Computed values

A surface Ta atom (bonded to 10 Ta, and to Cl and Ti of the adsorbate; 0.1 Å above the adsorbate-free surface's top heavy atom; one of 2 alike) beside the adsorbed product of the step TiCl3* → TiCl2* + Cl* (earlier: TiCl4 dissociates at its bond to Cl) on clean Ta(110) (coverage 0.81 per nm²) was studied in r2SCAN+rVV10 (remark: may be in another magnetic state; the product may have lower forms), where its shortest bond length Ta-Ta equals 2.81 Å, its longest bond length Ta-Ta equals 3.37 Å, its bond length Ta-Cl (to the adsorbate) equals 2.65 Å and its bond length Ta-Ti (to the adsorbate) equals 3.03 Å.